{"formula": "nickel monosilicide", "sg": "Pnma, #62", "case": "Ru_Ni", "xc": "r²SCAN", "ΔV_rel, 192-site supercell [Å³]": 4.7, "d_min(defect–Si) [Å]": 2.31, "Bader net charge of the ruthenium atom forming the defect [e]": -1.08}
{"formula": "wurtzite GaN", "sg": "P63mc", "case": "B on Ga's site next to interstitial Li, in its lowest form at each charge", "xc": "r²SCAN", "remark": "not checked against measurements", "ΔV_rel (q = +1, E_F = E_V) [Å³]": -7.6, "relaxation volume of the defect with charge +1, electron chemical potential at the CBM [Å³]": -1.9, "formation energy shift per percent of tensile biaxial (001) strain, q = +1, at E_F = E_V [meV/%]": 124, "strain derivative of the defect formation energy for uniaxial stress along [100] (tensile strain positive), charge state +1, E_F at the VBM, minimum over defect orientations [meV/%]": 33, "max. dE_f/dε over orientations (uniaxial stress ∥ [100], tensile ε > 0, q = +1, E_F = E_VBM) [meV/%]": 46}
{"formula": "ferroelectric orthorhombic hafnium(IV) oxide", "case": "C_O, ground-state configuration in each charge state", "xc": "r²SCAN", "remark": "not checked against measurements", "ΔV_rel (q = +1, E_F = E_V) [Å³]": 3.5, "relaxation volume of the defect with charge +1, electron chemical potential at the CBM [Å³]": 5.3}
{"formula": "4H-carborundum", "sg": "P63mc, #186", "case": "W_i, ground-state configuration in each charge state", "xc": "DD-r²SCAN", "remark": "not checked against measurements", "V_rel (q = 0) [Å³]": 15.0, "slope of the defect formation energy versus biaxial strain in the (001) plane (tensile positive) for charge state 0 [meV/%]": -580, "dE_f/dε (uniaxial stress ∥ [100], tensile ε > 0, q = 0) [meV/%]": -231}